Calculated properties

r2SCAN shifted to the HSE06 gap gives Sm₂Te₄O₁₁ (C2/c, No. 15) a 589 nm refractive index for polarization 46° off the c-axis of 1.99, a n (E ∥ b, λ = 589 nm) of 2.13 and a principal refractive index at 589 nm (30° from a) of 2.24.